[r2SCAN+rVV10] single Ru adatom at a type-A step edge (square microfacet) of Ru(0001) with every third edge atom replaced by Sb (remark: this method missed its lab check on barriers; the adatom is metastable, as it's lower once it enters or rearranges the surface; the program warned about an electronic state; functionals disagree on its spin; the slab's magnetism may be an artefact; the added element's arrangement is assumed): hopping barrier on the upper terrace = 0.467 eV, Ehrlich-Schwoebel barrier by a hop (descent saddle less terrace saddle) = 0.522 eV, Ehrlich-Schwoebel barrier by exchange (descent saddle less terrace saddle) = 0.124 eV
[r2SCAN+rVV10] single Mo adatom at a close-packed step on Mo(110) with 50% Ta in the edge row, at every other site (remark: this method missed its lab check on barriers; the slab's magnetism may be an artefact; the added element's arrangement is assumed): hopping barrier on the upper terrace = 0.717 eV, hopping barrier along the step's foot = 0.691 eV, barrier for descending the step by a hop, from its upper edge = 2.145 eV, Ehrlich-Schwoebel barrier by a hop (descent saddle less terrace saddle) = 1.691 eV, barrier for descending the step by exchange, from its upper edge = 0.792 eV, Ehrlich-Schwoebel barrier by exchange (descent saddle less terrace saddle) = 0.337 eV
[r2SCAN+rVV10] single Ir adatom at an A-type step on Ir(111) with Mn in every other edge site (remark: this method missed its lab check on barriers; the adatom is metastable, as it's lower once it enters or rearranges the surface; the added element's arrangement is assumed): hopping barrier on the upper terrace = 0.398 eV, hopping barrier along the step's foot = 1.402 eV, barrier for descending the step by a hop, from its upper edge = 1.021 eV, Ehrlich-Schwoebel barrier by a hop (descent saddle less terrace saddle) = 0.355 eV, barrier for descending the step by exchange, from its upper edge = 0.111 eV, Ehrlich-Schwoebel barrier by exchange (descent saddle less terrace saddle) = -0.556 eV
[DFT (PBEsol)] single Cu adatom at an A-type step on Cu(111) with Zn in every other edge site (remark: the same calculation in r2SCAN+rVV10 missed its lab check on barriers; the added element's arrangement is assumed): hopping barrier on the upper terrace = 0.060 eV, hopping barrier along the step's foot = 0.363 eV, barrier for descending the step by a hop, from its upper edge = 0.611 eV, Ehrlich-Schwoebel barrier by a hop (descent saddle less terrace saddle) = 0.524 eV, barrier for descending the step by exchange, from its upper edge = 0.291 eV, Ehrlich-Schwoebel barrier by exchange (descent saddle less terrace saddle) = 0.203 eV
[DFT (PBEsol)] isolated Ru adatom at a close-packed step edge of W(110) (remark: the same calculation in r2SCAN+rVV10 missed its lab check on barriers): hopping barrier on the upper terrace = 0.956 eV, hopping barrier along the step's foot = 0.706 eV, barrier for descending the step by a hop, from its upper edge = 1.615 eV, Ehrlich-Schwoebel barrier by a hop (descent saddle less terrace saddle) = 0.997 eV, barrier for descending the step by exchange, from its upper edge = 1.509 eV, Ehrlich-Schwoebel barrier by exchange (descent saddle less terrace saddle) = 0.892 eV
[r2SCAN+rVV10] a single Rh adatom at a B step (with a triangular microfacet), with Co in every second site of its edge, of Rh(111) (remark: this method missed its lab check on barriers; the added element's arrangement is assumed): hopping barrier on the upper terrace = 0.194 eV, hopping barrier along the step's foot = 0.607 eV, barrier for descending the step by a hop, from its upper edge = 0.681 eV, Ehrlich-Schwoebel barrier by a hop (descent saddle less terrace saddle) = 0.377 eV, barrier for descending the step by exchange, from its upper edge = 0.035 eV, Ehrlich-Schwoebel barrier by exchange (descent saddle less terrace saddle) = -0.269 eV
[r2SCAN+rVV10] a single Ru adatom at an A step (with a square microfacet) of Co(0001) (remark: this method missed its lab check on barriers): hopping barrier on the upper terrace = 0.033 eV, hopping barrier along the step's foot = 0.168 eV, barrier for descending the step by a hop, from its upper edge = 1.094 eV, Ehrlich-Schwoebel barrier by a hop (descent saddle less terrace saddle) = 1.173 eV, barrier for descending the step by exchange, from its upper edge = 0.183 eV, Ehrlich-Schwoebel barrier by exchange (descent saddle less terrace saddle) = 0.261 eV
[DFT (PBEsol)] isolated Ru adatom on Pt(111) at an A step (square microfacet) (remark: the same calculation in r2SCAN+rVV10 missed its lab check on barriers; the adatom is metastable, as it's lower once it enters or rearranges the surface): hopping barrier on the upper terrace = 0.193 eV, hopping barrier along the step's foot = 1.020 eV, barrier for descending the step by a hop, from its upper edge = 0.640 eV, Ehrlich-Schwoebel barrier by a hop (descent saddle less terrace saddle) = 0.190 eV, barrier for descending the step by exchange, from its upper edge = 0.141 eV, Ehrlich-Schwoebel barrier by exchange (descent saddle less terrace saddle) = -0.309 eV